We ran r2SCAN on a nearest-neighbor Y_Zr–Y_Zr pair in monoclinic ZrO₂ (P2₁/c, monoclinic) (charge 0) and found that its Bader charge of one Zr atom 4.5 Å from the defect center is 2.66 e, its Bader charge of one Zr atom 4.6 Å from the defect center is 2.66 e and its Bader charge of one O atom 5.7 Å from the defect center is -1.31 e. When a nearest-neighbor Zr_In–Al_In pair in bixbyite In₂O₃ (Ia-3, cubic) (charge +1, on the In site with 6 O at 2.18 Å and the In site with 6 O at 2.13 to 2.23 Å, atom: Zr with 6 O at 2.07 to 2.21 Å, part of the defect) is calculated with r2SCAN, the net Bader charge on Zr in the ground state is 2.64 e.